| formula | space group | functional | remark | cell volume per atom [Å3/atom] |
|---|---|---|---|---|
| trigonal GeSi5 | P3m1 | GFN1-xTB (tight binding) | - | 22.3 |
| C2F4S2 | P21/c | HSE06+D3(BJ) | doubtful: it relaxed to a cell whose proportions differ from the given one's by over 8% | 16.4 |
| cubic Ba2P | Fm-3m | TM | - | 36.7 |
| orthorhombic In2S2Se | Immm | HSE06 | - | 24.7 |